At the r2SCAN+rVV10 level, C₁₀H₁₃N₂O₇Re (space group P1̄, #2) shows a hole mass (at 5° from a) of 5.2 m_e and a hole mass (at 5° from the normal to the ab plane) of 28 m_e. According to r2SCAN+rVV10, Hf₂TiS₆ (space group C2/m, #12) has a hole mass (along [10−1]) of 0.30 m_e, a hole mass (at 25° from [101]) of 2.3 m_e and a hole mass (along b) of 2.3 m_e. According to DFT (r2SCAN), SrGa2P2 (space group R-3m) has a hole mass (in the ab plane) of 0.35 m_e and a hole mass (along c) of 0.080 m_e. According to r2SCAN+rVV10, NaBiCd₂Cl₈ (space group P2/m, #10) has a hole mass (at 3° from the normal to the bc plane) of 1.6 m_e, a hole mass (at 3° from c) of 2.4 m_e and a hole mass (along b) of 2.7 m_e. At the r2SCAN+rVV10 level, C₁₃H₁₃Cl₂NO (space group P2₁, #4) shows a hole mass (along b) of 7.1 m_e and a hole mass (at 2° from c) of 14 m_e. At the r2SCAN+U level, InCrWO₆ (space group P3̄1c, #163) shows a hole mass (in the ab plane) of 7.1 m_e and a hole mass (along c) of 27 m_e. According to r2SCAN+rVV10, Rb₃Bi₂UTe₆ (space group C2/m, #12) has a hole mass (along b) of 21 m_e and a hole mass (along a) of 33 m_e. According to r2SCAN+rVV10, C₁₀H₁₀Br₆N₂O₂U (space group P1̄, #2) has a hole mass (at 17° from [111]) of 7.4 m_e, a hole mass (at 19° from b) of 13 m_e and a hole mass (at 17° from [11−1]) of 19 m_e. According to DFT (r2SCAN), Ac₂(CN₂)S₂ (space group C2/m, #12) has a hole mass (at 7° from the normal to the bc plane) of 0.70 m_e, a hole mass (along b) of 1.8 m_e and a hole mass (at 7° from c) of 4.0 m_e. According to r2SCAN+rVV10, TlBa₃US₆ (space group R3̄c, #167) has a hole mass (in the ab plane) of 14 m_e and a hole mass (along c) of 1.2 m_e. At the DFT (r2SCAN) level, Cs2HfMo3O12 (space group C2/c) shows a hole mass (along b) of 5.8 m_e and a hole mass (along c) of 12 m_e. According to r2SCAN+rVV10, AgCdBr₄ (space group P2/m, #10) has a hole mass (along b) of 0.53 m_e, a hole mass (at 11° from [10−1]) of 22 m_e and a hole mass (at 3° from [101]) of 48 m_e. According to DFT (r2SCAN), YBiO₂S (space group P2₁/m, #11) has a hole mass (at 18° from the normal to the ab plane) of 0.32 m_e, a hole mass (at 18° from a) of 1.2 m_e and a hole mass (along b) of 2.2 m_e. According to DFT (r2SCAN), Na₂TlSbF₆ (space group R3, #146) has a hole mass (in the ab plane) of 7.7 m_e and a hole mass (along c) of 22 m_e. At the r2SCAN+rVV10 level, C₉H₆AuClN₃PS₃ (space group P1̄, #2) shows a hole mass (at 8° from [110]) of 10 m_e and a hole mass (at 16° from c) of 30 m_e. According to r2SCAN+U, LiFeGaF₆ (space group P4₂nm, #102) has a hole mass (along c) of 36 m_e. At the r2SCAN+rVV10 level, Al4SnSe7 (space group Pc) shows a hole mass (along a) of 2.0 m_e, a hole mass (along b) of 2.6 m_e and a hole mass (normal to the ab plane) of 2.9 m_e. At the DFT (r2SCAN) level, Li2UMo2O10 (space group P-1) shows a hole mass (at 7° from b) of 11 m_e, a hole mass (at 15° from the normal to the bc plane) of 14 m_e and a hole mass (at 5° from the normal to the ab plane) of 27 m_e. According to DFT (r2SCAN), FrBrF4 (space group Immm) has a hole mass (along b) of 2.9 m_e and a hole mass (along a) of 3.5 m_e. According to DFT (r2SCAN), SrCdAsF (space group P4/nmm, #129) has a hole mass (in the ab plane) of 0.35 m_e. At the r2SCAN+rVV10 level, C₆H₆BClO₂ (space group P2₁/c, #14) shows a hole mass (at 11° from the normal to the ab plane) of 10 m_e, a hole mass (along b) of 14 m_e and a hole mass (at 11° from a) of 16 m_e. According to DFT (r2SCAN), NaC₄N₃ (space group P1̄, #2) has a hole mass (at 2° from a) of 4.1 m_e, a hole mass (at 11° from [011]) of 9.1 m_e and a hole mass (at 6° from [01−1]) of 24 m_e. At the DFT (r2SCAN) level, KCeON (space group R3m, #160) shows a hole mass (in the ab plane) of 2.2 m_e. According to r2SCAN+U, TlTiF4 (space group C2/c) has a hole mass (along c) of 11 m_e and a hole mass (along b) of 33 m_e.